DFT results

DFT-LDA gives Se replacing Te (SeTe) (next to 1 Cd and 3 Mg) in trigonal Mg<sub>3</sub>Cd<sub>3</sub>S<sub>4</sub>Te<sub>2</sub> (P3m1) (1 out of 8) (remark: doubtful: it includes the strain energy of another functional's geometry) a ΔE<sub>sub</sub> of -0.92 eV.
DFT (r2SCAN) gives Pt replacing Rh (PtRh) in tetragonal Mg<sub>3</sub>TiRh<sub>4</sub> (P4/mmm) (1 out of 16) a lattice parameter along the a axis of 4.346 Å, a lattice constant c of 6.196 Å, an average bond length at the dopant site (14 nearest neighbors) of 2.856 Å and a volume change per atom of 0.262 %.
MS1 predicts that Sb replacing S (SbS) (site 1 of 3) in orpiment (As<sub>2</sub>S<sub>3</sub>) (1 out of 24) (remark: doubtful: it includes the strain energy of another functional's geometry) has a ΔE<sub>sub</sub> of 1.38 eV.
PET-OMAD-S (machine-learned potential) predicts that orthorhombic KHg<sub>2</sub>AlS<sub>4</sub> (I222) has a bulk elastic modulus of 24 GPa.
DFT (r2SCAN) gives monoclinic Ti2ZrMoSeS7 (Cm, No. 8) a DOS near E<sub>F</sub> (about ±0.4 eV) of 0.295 states/eV per atom, a spin polarisation in the vicinity of the Fermi level of 71.28 % and a maximum spin magnetic moment on a single atom of 1.349 Bohr magnetons.
DFT (r2SCAN) gives Mn substituting for Ir in CaNb2Ir2 (I4/mmm) (1 in 10) a lattice parameter along the a axis of 4.435 Å, a lattice constant c of 10.34 Å, an average bond length at the dopant site (5 nearest neighbors) of 2.474 Å and a volume change per atom of -1.249 %.
DFT-LDA gives a neutral Na vacancy in NaCaCoH6 (F-43m) (36-atom cell) a net spin magnetization integrated over the cell of 1 Bohr magnetons and a maximum spin magnetic moment on a single atom of 0.220 Bohr magnetons.
DFT (r2SCAN) gives a neutral Pd vacancy defect (VPd) in tetragonal FePd<sub>2</sub>Ni<sub>5</sub> (I4/mmm) (periodic cell with 32 atoms) a DOS near E<sub>F</sub> (about ±0.4 eV) of 0.794 states/eV per atom, a spin polarisation in the vicinity of the Fermi level of -61.76 %, a net spin magnetization integrated over the cell of 28.69 Bohr magnetons and a maximum spin magnetic moment on a single atom of 3.212 Bohr magnetons.
hybrid DFT (HSE06) gives tetragonal Ba<sub>4</sub>Sr<sub>8</sub>MgIn<sub>3</sub> (I4mm) a calculated E<sub>gap</sub> of 0.00 eV.
DFT (r2SCAN) predicts that Cd replacing Y (CdY) in tetragonal Y<sub>2</sub>BiO<sub>2</sub> (I4/mmm) (dopant: Cd, 25%) has a lattice parameter along the a axis of 3.850 Å, a lattice constant c of 14.14 Å and a volume change per atom of 3.813 %.
PBEsol+DMFT predicts that Si replacing Cu (SiCu) in beta-PdCu (dopant: Si, 25%) has a maximum dynamically screened moment of a d shell in the paramagnetic state of 0.000 Bohr magnetons and a largest equal-time local magnetic moment of any d shell of 0.641 Bohr magnetons.
r²SCAN+rVV10 predicts that InGaSeTe (P63mc) has a volume per atom of 30.0 Å³ per atom.
WC predicts that a (100) slab of tetragonal CaRh<sub>2</sub>Al<sub>2</sub> (P4/mbm) (7.4 Å thick layer) has a calculated E<sub>gap</sub> of 0.00 eV.
r²SCAN+SOC predicts that a (110) slab of tetragonal HfPd<sub>2</sub>In (P4/mmm) (9.5 Å thick layer) has a workfunction of 4.25 eV.
hybrid DFT (HSE06) gives Pb replacing In (PbIn) in triclinic H<sub>2</sub>InAsO<sub>5</sub> (P-1) (1 out of 4) a calculated max. energy gap near E<sub>F</sub> of 2.249 eV and a calculated E<sub>gap</sub> (HOMO-LUMO) of 0.000 eV.
SevenNet-l3i5 (machine-learned potential) gives a (11-20) slab of rhombohedral Ag<sub>2</sub>CuAl<sub>2</sub> (R3m) (8.6 Å thick layer) a surface formation energy of 0.91 J/m².
PBEsol+U+SOC predicts that a (001) film of Ba2Sr2Zn (about 13 Å thick (on the ordered crystal's own axes), with Ca for the outermost Sr) has a DOS near E<sub>F</sub> (about ±0.2 eV) of 1.321 states/eV per atom.
DFT (r2SCAN) predicts that CuIn2AsTe2 (I-4m2) has a volume per atom of 29.7 Å³ per atom.
DFT (PBEsol) predicts that monoclinic Ga<sub>3</sub>AlN<sub>3</sub>As (Pm) has a modulus of rigidity (Hill average) of 68.87 GPa, a Hill Young's modulus E<sub>H</sub> of 177.1 GPa, a Poisson's ratio from the Hill-averaged bulk and shear moduli of 0.285, a theoretical Vickers hardness (H<sub>v</sub>, empirical model) of 10.40 GPa, a longitudinal sound speed in the polycrystalline material of 6.502 km/s and a transverse wave speed c<sub>T</sub> in a polycrystalline solid of 3.562 km/s.
TM predicts that tetragonal Ti<sub>2</sub>MoGa<sub>2</sub> (P4/mbm) has a DOS near E<sub>F</sub> (about ±0.4 eV) of 0.690 states/eV per atom.
DFT (r2SCAN) gives orthorhombic Pd<sub>4</sub>Cd<sub>4</sub>Ag (Imm2) a DOS near E<sub>F</sub> (about ±0.4 eV) of 0.281 states/eV per atom and an alloy formation enthalpy from the I4/mmm parent compounds Pd<sub>4</sub>Ag<sub>5</sub> and Pd<sub>4</sub>Cd<sub>5</sub> of -29.33 meV atom⁻¹.
DFT (r2SCAN) predicts that a neutral Sb antisite on the Ga site (SbGa) (site 2 of 4) in monoclinic Ga<sub>4</sub>AlAsSb<sub>4</sub> (Cm) (periodic cell with 30 atoms) has an average nearest-neighbor outward relaxation at the defect site of 0.277 Å and a maximum host-atom displacement of 0.461 Å.
DFT (r2SCAN) gives a (001) slab of monoclinic NaRuPb<sub>2</sub>O<sub>6</sub> (P2<sub>1</sub>/c) (4.0 Å thick layer) an E<sub>vac</sub> − E<sub>CBM</sub> of 4.71 eV.
BEEF-vdW gives Pd substituting for Zn in ZnMoO4 (P2/c) (1 in 4) a calculated max. energy gap near E<sub>F</sub> of 0.330 eV and a calculated E<sub>gap</sub> (HOMO-LUMO) of 0.330 eV. When undoped ZnMoO4 (wolframite, P2/c) is measured, the band gap is 3.22 eV.
hybrid DFT (HSE06) gives a (010) slab of monoclinic InGa<sub>4</sub>AsSb<sub>4</sub> (Cm) (4.3 Å thick layer) a surface formation energy of 0.39 J/m².
HISS predicts that tetragonal ZrTiSi<sub>2</sub>Te<sub>2</sub> (P4mm) (remark: doubtful: it relaxed to a cell whose proportions differ from the given one's by over 8%) has a calculated E<sub>gap</sub> of 0.00 eV.
hybrid DFT (HSE06) predicts that neutral H in an interstitial position (H<sub>i</sub>) in monoclinic La<sub>2</sub>Ir<sub>2</sub>Ni (C2/m) (periodic cell with 30 atoms) has a DOS near E<sub>F</sub> (about ±0.4 eV) of 0.405 states/eV per atom.
MEAM (force field) gives a (110) slab of tetragonal Ca<sub>3</sub>Mg<sub>4</sub> (I4/mmm) (7.9 Å thick layer) a surface formation energy of 0.56 J/m².
N12 predicts that B replacing S (BS) in tetragonal Co<sub>2</sub>AgS<sub>4</sub> (I4<sub>1</sub>/amd) (1 out of 16) (remark: doubtful: it includes the strain energy of another functional's geometry) has a ΔE<sub>sub</sub> of 2.03 eV.
hybrid DFT (HSE06) gives a neutral In interstitial in ZnInGaSe3Te (P1) (35-atom cell) a calculated max. energy gap near E<sub>F</sub> of 1.148 eV and a calculated E<sub>gap</sub> (HOMO-LUMO) of 0.000 eV.
DFT (r2SCAN) gives trigonal NiCu<sub>5</sub> (P-3m1) an E<sub>form</sub> of 0.01 eV per atom.
hybrid DFT (HSE06) gives monoclinic Rb<sub>2</sub>In<sub>2</sub>Se<sub>3</sub>S (Pm) an electron effective mass m* of 0.17 m_e.